Simulation summary

With r2SCAN meta-GGA, we obtain for plutonium silicide (Pu3Si2) (space group P4/mbm, #127) a density of states within about 0.4 eV of the Fermi level of 1.647 states/eV per atom, a spin polarisation near the Fermi level of 72.72 % and a largest spin moment on one atom of 5.445 μB.

With r2SCAN meta-GGA, we obtain for platinum on the tin site in intermetallic Pd2Sn (space group Pnma, #62) (1 in 8) (remark: doubtful: the average over energy may be far from the value at the Fermi level itself, and can even change the other way) a density of states within about 0.4 eV of the Fermi level of 0.358 states/eV per atom.